{"compound": "Zr2NbCN2", "space_group": "#8", "system": "Cm order with 44% unlike pairs", "method": "DFT (PBEsol)", "energy per atom referenced to the Pm atomic arrangement [meV/atom]": -7.246}
{"compound": "HfGeO4", "space_group": "#113", "system": "on the lattice of HfTiO4", "method": "DFT (PBEsol)", "mean nearest-neighbour distance [Å]": 1.950, "mean distance between the germanium site and the 6 closest atoms [Å]": 1.951}
{"compound": "elpasolite Cs2NaLuCl6", "space_group": "#225", "method": "DFT (PBEsol)", "V/N [Å^3/atom]": 29.6}
{"compound": "B2 LaAg", "method": "r²SCAN+rVV10", "N(E) within ~0.2 eV of EF [states/eV per atom]": 0.860, "mean Fermi velocity ⟨vF⟩ [10⁵ m/s]": 5.297}
{"compound": "In4GaAl3N8", "space_group": "#156", "method": "PET-OMAD-S (machine-learned potential)", "Hill-averaged shear modulus GH [GPa]": 69.80, "VRH-averaged elastic modulus E [GPa]": 182.4, "elastic constant C11 [GPa]": 251.7, "elastic constant C12 [GPa]": 112.2, "elastic constant C13 [GPa]": 95.02, "elastic constant C33 [GPa]": 309.8}
{"compound": "CuCd2ZnO4", "space_group": "#38", "method": "DFT (PBEsol)", "remark": "doubtful", "N(E) within ~0.2 eV of EF [states/eV per atom]": 0.108, "spin polarization around the Fermi energy [%]": 16.26}
{"compound": "InAlO3", "space_group": "#194", "system": "+0.5% uniaxial strain along [0001]", "method": "DFT (PBEsol)", "V/N [Å^3/atom]": 11.0}
{"compound": "HfSSe", "space_group": "P3m1", "method": "optB88-vdW", "V/N [Å^3/atom]": 24.0}